{"formula": "CaRhSi", "sg": "P4/nmm", "case": "(100) surface, 8.2 Å film", "xc": "r2SCAN meta-GGA", "surface energy [J/m²]": 1.21}
{"formula": "CaAuGa", "sg": "C2/m", "case": "(100) surface, 7.7 Å film", "xc": "SCAN+rVV10", "remark": "doubtful: it includes the strain energy of another functional's geometry", "surface energy [J/m²]": 1.20}
{"formula": "BaBi3", "sg": "Pm-3m", "case": "(111) surface, 11.7 Å film", "xc": "rev-vdW-DF2", "remark": "doubtful: it includes the strain energy of another functional's geometry", "surface energy [J/m²]": 0.50}
{"formula": "RhCoPt2(11-20) surface", "sg": "R-3m", "case": "8.1 Å film", "xc": "PET-OMat-S (machine-learned potential)", "surface energy [J/m²]": 2.28}